According to HSE06, a regular Al-O bond near the interface of Al2O3 on As-terminated In0.5Ga0.5As(001) (1.0 Å into the amorphous Al2O3 from interface 1, the upper As-terminated (001) face of In0.5Ga0.5As against Al2O3, total charge 0, reaction: Al-O + HCl → Al-Cl + H-O) (remark: one path at one site in one model; the bonds that change differ from those named; an end point may not be fully relaxed; more than one step, with one saddle converged; not checked against measurements) has an apparent reaction barrier measured from the isolated neutral site and gaseous HCl of 2.25 eV.
At the HSE06 level, regular Si–O bond, near-interface, SiO2 on GaN polar faces (1.3 Å into the amorphous SiO2 from interface 1, the Ga face, (0001), of GaN against SiO2, total charge 0, reaction: among the atoms of Si-O + HCl, a step that breaks O-H and forms O-H) (remark: one path at one site in one model; a more direct path may be much lower; not checked against measurements) shows an apparent reaction barrier measured from the isolated neutral site and gaseous HCl of 0.10 eV.